## monoclinic Cs2Mg2SnTe4 (space group #12)
r²SCAN+rVV10 shifted to the HSE06 gap results
n(0): 2.59
optical permittivity ε_opt: 6.72
index of refraction at 589 nm: 2.97
long-wavelength birefringence: 0.116
birefringence value (Δn) at λ = 589 nm: 0.174
threshold energy for direct absorption of 1 per micrometer: 2.35 eV